First-principles data

DFT-LDA run on hexagonal GaTe (#194) finished: mean density of states in a window of roughly ±0.2 eV centred on E_F = 0.018 states/eV per atom
r²SCAN run on SnZnHfSc (#99) finished: mean density of states in a window of roughly ±0.2 eV centred on E_F = 0.933 states/eV per atom, mean Fermi speed = 2.713 10⁵ m/s, unscreened plasma energy averaged over polarisation directions = 4.018 eV, unscreened plasma energy in the basal plane = 4.357 eV, Drude plasma frequency for light polarized along c = 3.234 eV, orientationally averaged ρλ figure of merit = 12.92 10⁻¹⁶ Ω m²